When gaseous CoI(CO)3⁺ (doublet, cation of: tricarbonyliodocobalt) is calculated with B2GP-PLYP-D3(BJ)//ωB97X-D3(BJ) (remark: a ground state's spin is unsure), the Eel(quartet) − Eel(doublet) is 0.41 eV.